First-principles data

first transition state in the aqueous cleavage of the Si-O bond of Si(OH)-O at a corner of the cube Si8O12, whose other corners bear H (a cluster model of SiO2) by F⁻, 3 further explicit waters, etchant at 1 mol/L, associative path; at this point: Si-F forms by ωB97M-V/SMD//B3LYP-D4 → Wiberg bond index (WBI) for the incipient Si–F bond 0.21